| compound | space group | system | method | remark | result |
|---|---|---|---|---|---|
| NbVW2 | F-43m | Pb substituting for V, 1 in 8 | r2SCAN+SOC | - | density of states within about 0.4 eV of the Fermi energy 0.758 states/eV per atom |
| ThIrSi3 | I4mm | - | TASK | - | density of states within about 0.4 eV of the Fermi energy 0.322 states/eV per atom |
| germanium phosphide (GeP) | - | nanosheet | HSEsol | - | computed largest gap near E_F 1.921 eV; computed HOMO-LUMO gap 1.921 eV |
| Ba2MgF6 | - | (100) film, about 8 Å thick (on the ordered crystal's own axes), with H for the outermost F | PBEsol | - | separation of the outermost nuclei along the surface normal 6.654 Å; nearest-neighbour distance from a substitution site to the rest of the slab 2.517 Å |
| C15 NbCo2 | Fd-3m | Sb substituting for Co, 6.25% Sb | PBEsol | - | density of states within about 0.4 eV of the Fermi energy 1.432 states/eV per atom |
| La2Ru2Ir2As3P | C2 | - | PBEsol | - | average volume per atom 18.5 Å³/atom |
| (101)-oriented ZrCr2Al4 surface | I4/mmm | 7.9 Å thick | HSE06 | - | E_vac − E_F 4.56 eV |
| CoRuNiGa3 | I4/mmm | - | r2SCAN | - | density of states within about 0.4 eV of the Fermi energy 0.315 states/eV per atom |
| (111)-oriented antifluorite magnesium silicide surface | - | 7.3 Å thick | r2SCAN | - | CBM depth below vacuum 2.48 eV |
| La5AuSn2 | Pbam | Sb-for-Sn substitution, with 25% antimony | r2SCAN | - | density of states within about 0.4 eV of the Fermi energy 0.958 states/eV per atom |
| YCuPb | P63mc | (10-10) surface, 7.9 Å film | HSE06 | - | E_vac − E_F 4.33 eV |
| TaPd | P4/nmm | Li-for-Pd substitution, substitution level 1/16 | r2SCAN | - | substitutional energy 1.42 eV |
| Ge3SiC | Cm | Al-for-Si substitution (next to 1 C), with 7.14% aluminum | optB88-vdW | - | density of states within about 0.4 eV of the Fermi energy 0.065 states/eV per atom |
| (010)-oriented Y4ZnGa3 surface | Imm2 | 10.7 Å thick | PBEsol | - | computed band gap 0.00 eV |
| (001)-oriented BaTeSe2 surface | C2/c | 3.6 Å thick | HSE12 | doubtful: it includes the strain energy of another functional's geometry | surface energy σ 0.17 J/m^2 |
| RuPtO4 | P21/c | - | r2SCAN | - | formation energy per atom -0.90 eV per atom |